First-principles data

Q: What does r²SCAN+rVV10 give for Pca2_1 Hf₀.₅Zr₀.₅O₂:(Gd,Ge) with 12.5% Gd and 6.25% Ge on the cation sublattice and 3.12% charge-compensating V_O on the O sublattice (zero external stress, one Hf₁₃Zr₁₃Gd₄Ge₂O₆₂ SQS supercell, one domain, index 1 for the long axis and 3 for the polar axis, pointing along P relative to fluorite) (remark: not checked against measurements)?
A: The elastic constant C44 is 64 GPa, the elastic constant C55 is 56 GPa and the elastic constant C66 is 91 GPa.

Task: estimate the r²SCAN + transition-state theory result for V_O defect in amorphous Ga-Zn oxide, Ga/Zn = 1/5 (independent structural model 4 with 150 atoms) (remark: a learned potential made the glass; not checked against measurements).
Answer: log10 of the defect diffusion coefficient in cm²/s at 100 °C, with the Fermi level at the CBM and trapping at charge 0 -17.9, log10 of the defect diffusion coefficient in cm²/s at 200 °C, with the Fermi level at the CBM and trapping at charge 0 -14.3, log10 of the defect diffusion coefficient in cm²/s at 300 °C, with the Fermi level at the CBM and trapping at charge 0 -12.0 and log10 of the defect diffusion coefficient in cm²/s at 400 °C, with the Fermi level at the CBM and trapping at charge 0 -10.4